| Crystal | System | Method | Remark | Initial-state Zn 1s binding-energy shift (relative to its element's mean in the defect-free film) [eV] | Initial-state Zn 1s binding-energy shift (relative to the same atom without the defect) [eV] |
|---|---|---|---|---|---|
| low-density non-crystalline InGaZnO<sub>4</sub> (mass density 5.24 g/cm³) | Zn atom (bonded to 4 O; 2.69 Å from the defect) at interstitial H (charge +1; as a hydroxyl; nearest metals Ga at 2.4 Å, Zn at 2.7 Å, Zn at 2.9 Å, Zn at 2.9 Å and Ga at 3.1 Å) | DFT (r2SCAN) | not checked against measurements; a learned potential made the glass; without the cell's charged background, about 0.2 eV higher per unit of positive charge; with the core hole its sign may differ | -0.14 | 0.25 |
| amorphous Ga-Zn-O with Ga:Zn = 1:1 | Zn atom (bonded to 4 O; 3.05 Å from the defect) at an O vacancy holding two H (charge +2; as one H on metal and a hydroxyl; the missing O was bonded to 2 Ga and 1 Zn; nearest metals Ga at 1.7 Å, Ga at 2.1 Å, Zn at 2.2 Å, Zn at 3.3 Å and Zn at 3.5 Å) | DFT (r2SCAN) | not checked against measurements; a learned potential made the glass; without the cell's charged background, about 0.2 eV higher per unit of positive charge; with the core hole its sign may differ | 0.57 | 0.09 |